LDA on r2SCAN+rVV10 geometries predicts that a substrate-free Hf0.5Zr0.5O2 film 6 cation layers thick, cut parallel to the (110) plane of the tetragonal P42/nmc crystal (indexed on a 3.6 × 3.6 × 5.2 Å cell, Hf and Zr in alternate planes, with 4 H2O taken up on each face per 26 Å² cell) (remark: the same calculation in r2SCAN+rVV10 missed its lab check; the bare film is only metastable) has an energy change from the bare film (per H2O taken up, negative if favorable) of -1.669 eV.
r2SCAN+rVV10 gives the HfSSe/ZrS2 heterobilayer (HfSSe on top, Se-Hf-S from the bottom) with the top layer slid 7/12 of the long cell diagonal from AbC CbA stacking (sites lettered from the bottom, anions in capitals, strained to a common lattice, AbC AcB is at 1/3) (remark: not checked against measurements) an energy relative to AbC AcB stacking of 10.28 meV per unit cell, an interlayer spacing between the facing atomic planes of 3.189 Å and an electrostatic potential step (vacuum above minus below) of 35.6 mV.